Calculated properties

Formula & Symmetry & System & Functional & Remark & Electron effective mass [m_e] \\
\hline
GeSi$_2$N$_4$ & Pm, No. 6 & (100)-plane biaxial strain: +2.4% & GFN1-xTB (tight binding) & - & 0.86 \\
magnesium germanium arsenide & I$\bar{4}$2d, No. 122 & - & r2SCAN+D3(BJ) & - & 0.11 \\
Pb$_2$TiSnO$_6$ & Fm$\bar{3}$m, No. 225 & uniaxial [110] strain of +2% & PBE & - & 0.31 \\
ordered Zr$_{0.5}$Ti$_{0.5}$O$_2$ & P4/nbm, No. 125 & - & PBE & - & 3.18 \\
ordered MoSe$_{1.75}$Te$_{0.25}$ & Pm, No. 6 & - & LDA & doubtful & 0.81 \\
ordered Cd$_{0.5}$Zn$_{0.5}$Te & P$\bar{4}$m2, No. 115 & - & PBEsol+D3(BJ) & - & 0.08 \\
AlB$_5$As$_6$ & Amm2, No. 38 & - & PBE+D3(BJ) & - & 0.14 \\
MgGeO3 & R32 & +2.4% biaxial strain in the (0001) plane, other dimensions held & PBEsol & - & 0.28 \\
LiNa2SbI6 & P4/m & - & PBE & doubtful: the gap is so narrow that the bands may be inverted & 0.07 \\
Mg2Hg3Te5 & Imm2 & +0.75% shear strain between [100] and [010] & PBEsol & - & 0.04 \\
Ca$_3$BN$_2$Br$_3$ & R32, No. 155 & (0001)-plane biaxial strain: +2% & PBEsol & - & 0.38 \\
CdSnO3 & Cm & -1% biaxial strain in the (100) plane & PBE & - & 0.12 \\
MgVAsO6 & Cm & +0.75% uniaxial strain along [001] & PBEsol & - & 2.86 \\
PtZrTiS$_6$ & - & 2D sheet, +3% in-plane biaxial strain & PBE+SOC & - & 1.03 \\
Cd2Bi2S4IBr & Cm & +3.6% biaxial strain in the (001) plane & PBEsol & - & 0.29 \\
Sr$_2$HfTiO$_6$ & Amm2, No. 38 & -2.4% biaxial strain parallel to (010), zero out-of-plane strain & PBE & - & 1.21 \\
ordered Mg$_{0.2}$Zn$_{0.8}$S & R3m, No. 160 & - & BLYP & - & 0.17 \\
Na$_2$HgSiO$_4$ & C222$_1$, No. 20 & - & r²SCAN & - & 0.49 \\
ScGa$_2$AlO$_6$ & Cm, No. 8 & at 2.5 gigapascals & GLLB-SC & - & 0.39 \\
Y$_2$In$_2$AlN$_5$ & R$\bar{3}$m, No. 166 & - & PBEsol & - & 0.38 \\
ordered Mg$_{0.8}$Zn$_{0.2}$O & R$\bar{3}$m, No. 166 & - & PW91 & - & 0.36 \\
InSc$_2$AlO$_6$ & R3, No. 146 & - & LDA & - & 0.47 \\
scandium niobate & P$\bar{4}$m2, No. 115 & at 12 gigapascals & mBJ & doubtful & 0.87 \\
AgTlTeO$_3$ & Iba2, No. 45 & - & PBE & - & 0.57 \\
orthorhombic silicon diselenide & - & (100)-plane biaxial strain: -1.5% & LDA & doubtful: it relaxed to a cell whose proportions differ from the given one's by over 8% & 0.44 \\
Ga$_3$Al$_3$P$_5$As & P3m1, No. 156 & (0001)-plane biaxial strain: -0.5% & RPBE & - & 0.33 \\
ordered Sn$_{0.25}$Ge$_{0.75}$O$_2$ & P2, No. 3 & uniaxial [001] strain of -1% & r²SCAN & - & 0.23 \\
LaSiGeTaO$_8$ & I$\bar{4}$m2, No. 119 & - & PBE & doubtful & 2.27 \\
ordered Sn$_{0.5}$Si$_{0.5}$O$_2$ & Cmmm, No. 65 & (001)-plane biaxial strain: -2% & PBEsol & - & 0.28 \\
La3Ti2N3O4 & I-4m2 & -1% uniaxial strain along [001] & PBEsol & - & 0.43 \\
SnSi$_5$C$_6$ & P3m1, No. 156 & uniaxial [11$\bar{2}$0] strain of -3% & PBE & doubtful: the gap is so narrow that the bands may be inverted & 0.43 \\
ordered Ge$_{1.5}$Si$_{1.5}$N$_4$ & R3, No. 146 & +1.5% strain along the [0001] axis, no transverse cell relaxation & PBE & - & 0.32 \\